Computed values

Calculations on an O atom (neighbours Ga at 1.83 Å (which has 4 O), Ga at 1.88 Å (4 O), Zn at 2.07 Å (5 O); 3.77 Å from the defect) at an O vacancy (charge 0; the missing O was bonded to 1 In, 2 Ga and 1 Zn; nearest metals Zn at 1.5 Å, Ga at 1.7 Å, Ga at 2.3 Å, In at 2.4 Å and Ga at 3.7 Å) in low-density a-InGaZnO₄ model with ρ = 5.53 g·cm⁻³ with LAK on r²SCAN geometries (remark: such values missed their lab check; a learned potential made the glass) yield a ¹⁷O quadrupole coupling C_Q (eQV_zz/h) of 4.71 MHz and an EFG asymmetry parameter η of 0.84.
With HSE06 on r²SCAN geometries, we obtain for an O atom (bonded to 1 In and 2 Ga; 3.11 Å from the defect) at interstitial H (charge +1; as a hydroxyl; nearest metals Ga at 2.4 Å, In at 2.7 Å, Ga at 2.8 Å, Ga at 3.0 Å and In at 3.2 Å) in amorphous In-Ga oxide (In:Ga = 2:1) (remark: such values missed their lab check; a learned potential made the glass) a ¹⁷O quadrupole coupling C_Q (eQV_zz/h) of 2.30 MHz.
Calculations on an O atom (bonded to 1 In, 1 Ga and 1 Zn at 1.84 to 2.08 Å) in non-crystalline In–Ga–Zn oxide with [In]:[Ga]:[Zn] = 1:1:2 (pristine, quenched model 4) with LAK on r²SCAN geometries (remark: such values missed their lab check; a learned potential made the glass) yield a ¹⁷O quadrupole coupling C_Q (eQV_zz/h) of 3.71 MHz.
With LAK on r²SCAN geometries, we obtain for an O atom (bonded to 3 In and 1 Ga at 2.06 to 2.31 Å) in non-crystalline In–Ga–Zn oxide with [In]:[Ga]:[Zn] = 2:2:1 (pristine, quenched model 5) (remark: such values missed their lab check; a learned potential made the glass) a ¹⁷O quadrupole coupling C_Q (eQV_zz/h) of 1.53 MHz.
With r²SCAN with semicore states, we obtain for an O atom (bonded to 4 In at 2.09 to 2.40 Å) in non-crystalline In–Ga–Zn oxide with [In]:[Ga]:[Zn] = 3:1:1 (pristine, quenched model 4) (remark: such values missed their lab check; a learned potential made the glass) a ¹⁷O quadrupole coupling C_Q (eQV_zz/h) of 2.57 MHz.
With LAK on r²SCAN geometries, we obtain for an O atom (bonded to 4 In; 3.74 Å from the defect) at interstitial H (charge +1; as a hydroxyl; nearest metals In at 2.6 Å, In at 2.6 Å, In at 3.0 Å, In at 3.1 Å and In at 3.2 Å) in non-crystalline In–Ga–Zn oxide with [In]:[Ga]:[Zn] = 10:1:1 (remark: such values missed their lab check; a learned potential made the glass; includes a lasting rearrangement of the glass) a ¹⁷O quadrupole coupling C_Q (eQV_zz/h) of 1.08 MHz.
With LAK on r²SCAN geometries, we obtain for an O atom (bonded to 2 In and 2 Zn at 1.95 to 2.51 Å) in amorphous In-Ga-Zn oxide (In:Ga:Zn = 2:1:2) (defect-free, quenched sample 3) (remark: such values missed their lab check; a learned potential made the glass) a ¹⁷O quadrupole coupling C_Q (eQV_zz/h) of -3.68 MHz.
Calculations on an O atom (bonded to 1 In and 3 Zn at 1.96 to 2.30 Å) in amorphous In-Zn mixed oxide with a molar In-to-Zn ratio of 1:3 (pristine, quenched model 3) with HSE06 on r²SCAN geometries (remark: such values missed their lab check; a learned potential made the glass) yield a ¹⁷O quadrupole coupling C_Q (eQV_zz/h) of 1.66 MHz.
With r²SCAN with semicore states, we obtain for an O atom (bonded to 2 In and 1 Ga at 1.82 to 2.10 Å) in non-crystalline In–Ga–Zn oxide with [In]:[Ga]:[Zn] = 3:1:2 (pristine, quenched model 2) (remark: such values missed their lab check; a learned potential made the glass) a ¹⁷O quadrupole coupling C_Q (eQV_zz/h) of 4.66 MHz.
Calculations on an O atom (bonded to 2 In and 2 Ga; 2.37 Å from the defect) at an O vacancy holding two H (charge +2; as one H on metal and a hydroxyl; the missing O was bonded to 2 In, 1 Ga and 1 Zn; nearest metals Zn at 2.0 Å, Ga at 2.1 Å, In at 2.5 Å, In at 2.9 Å and Ga at 3.2 Å) in non-crystalline In–Ga–Zn oxide with [In]:[Ga]:[Zn] = 1:2:1 with HSE06 on r²SCAN geometries (remark: such values missed their lab check; a learned potential made the glass) yield a ¹⁷O quadrupole coupling C_Q (eQV_zz/h) of -3.60 MHz.
With r²SCAN with semicore states, we obtain for an O atom (bonded to 3 Ga at 1.82 to 2.01 Å) (the lower in coupling of 2 such) in Ga₂O₃ in the amorphous phase (pristine, quenched model 4) (remark: such values missed their lab check; a learned potential made the glass) a ¹⁷O quadrupole coupling C_Q (eQV_zz/h) of 5.69 MHz.
Calculations on an O atom (bonded to 2 In, 1 Ga and 1 Zn at 1.90 to 2.32 Å) in non-crystalline In–Ga–Zn oxide with [In]:[Ga]:[Zn] = 4:1:1 (pristine, quenched model 3) with r²SCAN (remark: such values missed their lab check; a learned potential made the glass) yield a ¹⁷O quadrupole coupling C_Q (eQV_zz/h) of -2.93 MHz and an EFG asymmetry parameter η of 0.47.
With LAK on r²SCAN geometries, we obtain for an O atom (bonded to 3 Ga; 3.75 Å from the defect) at interstitial H (charge +1; as a hydroxyl; nearest metals Zn at 2.2 Å, Zn at 2.4 Å, Zn at 2.5 Å, Ga at 2.7 Å and Zn at 2.9 Å) in amorphous Ga-Zn mixed oxide with a molar Ga-to-Zn ratio of 2:1 (remark: such values missed their lab check; a learned potential made the glass) a ¹⁷O quadrupole coupling C_Q (eQV_zz/h) of 5.19 MHz.
With r²SCAN, we obtain for an O atom (bonded to 2 In, 1 Ga and 1 Zn; to 1 In, 1 Ga and 2 Zn without the defect; 2.23 Å from the defect) at an O vacancy (charge 0; the missing O was bonded to 2 In and 1 Ga; nearest metals Ga at 1.6 Å, In at 1.7 Å, In at 2.2 Å, Zn at 2.7 Å and Ga at 2.7 Å) in non-crystalline In–Ga–Zn oxide with [In]:[Ga]:[Zn] = 1:3:2 (remark: such values missed their lab check; a learned potential made the glass) a ¹⁷O quadrupole coupling C_Q (eQV_zz/h) of 3.66 MHz and an EFG asymmetry parameter η of 0.24.
Calculations on an O atom (bonded to 1 In, 2 Ga and 1 Zn at 1.87 to 2.31 Å) in non-crystalline In–Ga–Zn oxide with [In]:[Ga]:[Zn] = 2:1:1 (pristine, quenched model 7) with HSE06 on r²SCAN geometries (remark: such values missed their lab check; a learned potential made the glass) yield a ¹⁷O quadrupole coupling C_Q (eQV_zz/h) of 3.09 MHz.
With r²SCAN, we obtain for an O atom (bonded to 2 Ga and 1 Zn; 3.49 Å from the defect) at an O vacancy (charge +2; the missing O was bonded to 4 Zn; nearest metals Zn at 2.2 Å, Zn at 2.6 Å, Zn at 3.0 Å, Ga at 3.1 Å and Zn at 3.2 Å) in amorphous Ga-Zn mixed oxide with a molar Ga-to-Zn ratio of 1:2 (remark: such values missed their lab check; a learned potential made the glass; the sign means little, as η is near 1) a ¹⁷O quadrupole coupling C_Q (eQV_zz/h) of -3.83 MHz and an EFG asymmetry parameter η of 0.97.